Computed values

We ran PBEsol on HfZr$_{2}$N$_{3}$ (space group I4/mmm) and found that its density of states within about 0.2 eV of the Fermi level is 0.308 states/eV per atom, its shear modulus (Hill average) is 164.7 GPa, its Young's modulus (Hill average) is 412.1 GPa, its elastic constant C11 is 486.1 GPa, its elastic constant C12 is 226.5 GPa and its elastic constant C13 is 111.8 GPa.
When a 2D sheet of CuSnO$_{2}$ (space group P4mm) (3-layer stack) is calculated with LDA+U (remark: doubtful), the density of states within about 0.2 eV of the Fermi level is 0.347 states/eV per atom.
When ScTaGa$_{2}$Si$_{2}$ (space group C2) is calculated with PBE, the density of states within about 0.2 eV of the Fermi level is 0.637 states/eV per atom.
We ran vdW-DF on rock-salt TiC (space group Fm-3m) and found that its density of states within about 0.2 eV of the Fermi level is 0.146 states/eV per atom.
When the (100) surface of IrO2 (space group P42/mnm) (11.4 Å film) is calculated with LDA, the density of states within about 0.2 eV of the Fermi level is 0.755 states/eV per atom.
When a slab model of the (111) surface of ThTl$_{3}$ (roughly 11 Å in thickness, outermost Th sites occupied by Y) is calculated with r2SCAN+SOC (remark: doubtful), the density of states within about 0.2 eV of the Fermi level is 0.676 states/eV per atom.
When EuGe2-type CaSi$_{2}$ (space group P$\bar{3}$m1) is calculated with r2SCAN, the density of states within about 0.2 eV of the Fermi level is 0.170 states/eV per atom and the mean Fermi velocity is 6.669 10⁵ m/s.
When Fe2Si (space group I4/mmm) is calculated with LDA, the density of states within about 0.2 eV of the Fermi level is 0.777 states/eV per atom, the mean Fermi velocity is 2.821 10⁵ m/s, the spin polarisation near the Fermi level is 31.18 % and the largest spin moment on one atom is 1.151 μB.
We ran LDA on the (11$\bar{2}$0) facet of TaWN$_{2}$ (space group P$\bar{6}$m2) (4.4 Å thick film) and found that its density of states within about 0.2 eV of the Fermi level is 0.815 states/eV per atom.
We ran PBEsol on a slab model of the (0001) surface of LiHg$_{3}$ (roughly 7 Å in thickness, outermost Hg sites occupied by Cu) (remark: doubtful) and found that its density of states within about 0.2 eV of the Fermi level is 0.321 states/eV per atom.
When AuTl2 (space group I4/mcm) is calculated with PBEsol, the density of states within about 0.2 eV of the Fermi level is 0.393 states/eV per atom.
When the (001) facet of delta′-Ti$_{2}$N (4.4 Å thick film) is calculated with optB86b-vdW, the density of states within about 0.2 eV of the Fermi level is 0.578 states/eV per atom.